Calculated properties

theta-Al2O3 (C2/m), Fe substituting for Al (4-fold site), 1 in 16 by PBEsol+DMFT → max. long-lived d moment (PM state) 4.673 μB, largest unscreened (instantaneous) d-shell local moment 4.703 μB
rhombohedral MnBaS<sub>2</sub>O<sub>8</sub> (R-3) by PBEsol+DMFT → max. long-lived d moment (PM state) 4.871 μB, largest unscreened (instantaneous) d-shell local moment 4.884 μB
tetragonal CoIr<sub>2</sub>Mn (P4/mmm) by PBEsol+DMFT → max. long-lived d moment (PM state) 2.674 μB, largest unscreened (instantaneous) d-shell local moment 3.121 μB
scheelite NbLuO<sub>4</sub> (001) surface (I4<sub>1</sub>/a), 8.1-Å-thick slab by PBEsol+DMFT → max. long-lived d moment (PM state) 0.000 μB, largest unscreened (instantaneous) d-shell local moment 1.395 μB
cubic NiSeS (001) surface (P2<sub>1</sub>3), 5.7-Å-thick slab by PBEsol+DMFT → max. long-lived d moment (PM state) 0.800 μB, largest unscreened (instantaneous) d-shell local moment 1.138 μB, mass enhancement factor 3.563
Mn4GaC2As (P-6m2) by PBEsol+DMFT → max. long-lived d moment (PM state) 1.323 μB, largest unscreened (instantaneous) d-shell local moment 2.273 μB, mass enhancement factor 2.978
BaMnAs2O8 (C2/m), neutral H interstitial, 36-atom cell by PBEsol+DMFT (remark: not the ground state) → max. long-lived d moment (PM state) 3.865 μB, largest unscreened (instantaneous) d-shell local moment 3.952 μB
Nb2WVS8 (Pmm2), neutral V-on-Nb antisite (site 1 of 2), 24-atom cell by PBEsol+DMFT → max. long-lived d moment (PM state) 0.909 μB, largest unscreened (instantaneous) d-shell local moment 1.955 μB
Mn2Ag2AlS6, (010) film, about 10 Å thick (on the ordered crystal's own axes), with Se for the outermost S by PBEsol+DMFT → max. long-lived d moment (PM state) 3.727 μB, largest unscreened (instantaneous) d-shell local moment 3.893 μB
Ti2GaC MAX phase (P63/mmc) by PBEsol+DMFT → max. long-lived d moment (PM state) 0.047 μB, largest unscreened (instantaneous) d-shell local moment 1.549 μB
orthorhombic Pd<sub>5</sub>V (Cmmm) by PBEsol+DMFT → max. long-lived d moment (PM state) 1.123 μB, largest unscreened (instantaneous) d-shell local moment 2.173 μB, mass enhancement factor 1.696
trigonal Al<sub>3</sub>Cu<sub>2</sub>Co (P3m1) by PBEsol+DMFT → max. long-lived d moment (PM state) 0.329 μB, largest unscreened (instantaneous) d-shell local moment 1.388 μB
orthorhombic Fe<sub>2</sub>KSe<sub>3</sub> (110) surface (Cmcm), 6.9-Å-thick slab by PBEsol+DMFT → max. long-lived d moment (PM state) 1.044 μB, largest unscreened (instantaneous) d-shell local moment 2.055 μB, mass enhancement factor 2.550
tetragonal MnLiNaI<sub>4</sub> (I-4) by PBEsol+DMFT → max. long-lived d moment (PM state) 4.861 μB, largest unscreened (instantaneous) d-shell local moment 4.875 μB
tetragonal CoFe<sub>2</sub>Ge (P4/mmm) by PBEsol+DMFT → max. long-lived d moment (PM state) 1.698 μB, largest unscreened (instantaneous) d-shell local moment 2.259 μB
Mg2RuH4 (Cmcm) by PBEsol+DMFT → max. long-lived d moment (PM state) 0.025 μB, largest unscreened (instantaneous) d-shell local moment 1.210 μB
trigonal PbCoRuO<sub>6</sub> (P312), point defect Pb<sub>i</sub><sup>0</sup>, 27-atom simulation cell by PBEsol+DMFT → max. long-lived d moment (PM state) 1.754 μB, largest unscreened (instantaneous) d-shell local moment 2.273 μB
CaMgS2, (001) film, about 8 Å thick (on the ordered crystal's own axes), with Cu for the outermost Mg by PBEsol+DMFT → max. long-lived d moment (PM state) 0.013 μB, largest unscreened (instantaneous) d-shell local moment 0.305 μB, mass enhancement factor 1.001
monoclinic IrFe<sub>8</sub> (C2/m) by PBEsol+DMFT → max. long-lived d moment (PM state) 1.919 μB, largest unscreened (instantaneous) d-shell local moment 2.407 μB
tetragonal AlFe<sub>2</sub>Ti (P4/mmm) by PBEsol+DMFT → max. long-lived d moment (PM state) 0.428 μB, largest unscreened (instantaneous) d-shell local moment 1.719 μB
cubic PdCo<sub>4</sub>Zr (F-43m) by PBEsol+DMFT → max. long-lived d moment (PM state) 0.714 μB, largest unscreened (instantaneous) d-shell local moment 1.575 μB
Mn2RuC6N6 (P-31m), neutral N-on-C antisite, 30-atom cell by PBEsol+DMFT → max. long-lived d moment (PM state) 4.793 μB, largest unscreened (instantaneous) d-shell local moment 4.815 μB
tetragonal Co<sub>5</sub>Rh<sub>2</sub>Ir (I4/mmm) by PBEsol+DMFT → max. long-lived d moment (PM state) 1.141 μB, largest unscreened (instantaneous) d-shell local moment 1.754 μB, mass enhancement factor 2.249
hexagonal Fe<sub>3</sub>VTa<sub>2</sub> (10-10) surface (P6<sub>3</sub>/mmc), 4.2-Å-thick slab by PBEsol+DMFT → max. long-lived d moment (PM state) 0.874 μB, largest unscreened (instantaneous) d-shell local moment 2.023 μB, mass enhancement factor 1.672
Sn<sub>2</sub>V, film with its surfaces parallel to the (0001) planes, approx. thickness 7 Å, Al instead of the outermost Sn by PBEsol+DMFT → max. long-lived d moment (PM state) 3.138 μB, largest unscreened (instantaneous) d-shell local moment 3.398 μB
tetragonal CrBaS<sub>2</sub> (100) surface (P4/nmm), 9.1-Å-thick slab by PBEsol+DMFT → max. long-lived d moment (PM state) 4.108 μB, largest unscreened (instantaneous) d-shell local moment 4.219 μB
tetragonal Fe<sub>2</sub>Y<sub>3</sub>B<sub>2</sub>N<sub>3</sub> (100) surface (I4/mmm), 3.4-Å-thick slab by PBEsol+DMFT → max. long-lived d moment (PM state) 1.812 μB, largest unscreened (instantaneous) d-shell local moment 2.346 μB
MnTi$_3$C$_2$As$_2$ (P3m1, No. 156) by PBEsol+DMFT → max. long-lived d moment (PM state) 1.664 μB, largest unscreened (instantaneous) d-shell local moment 2.444 μB
rhombohedral Ni<sub>2</sub>InBiO<sub>6</sub> (R3), point defect Sn<sub>Bi</sub>, substituted fraction x = 1/4 by PBEsol+DMFT → max. long-lived d moment (PM state) 1.633 μB, largest unscreened (instantaneous) d-shell local moment 1.782 μB
trigonal CoWGe (P31m), point defect Sn<sub>Ge</sub> (9-fold site), substituted fraction x = 1/9 by PBEsol+DMFT → max. long-lived d moment (PM state) 0.329 μB, largest unscreened (instantaneous) d-shell local moment 1.438 μB
orthorhombic NiPt<sub>6</sub>Co<sub>5</sub> (001) surface (Immm), 5.6-Å-thick slab by PBEsol+DMFT → max. long-lived d moment (PM state) 1.844 μB, largest unscreened (instantaneous) d-shell local moment 1.997 μB
triclinic Ni<sub>2</sub>Cu<sub>2</sub>Fe<sub>2</sub>Pd (P-1) by PBEsol+DMFT → max. long-lived d moment (PM state) 2.555 μB, largest unscreened (instantaneous) d-shell local moment 2.757 μB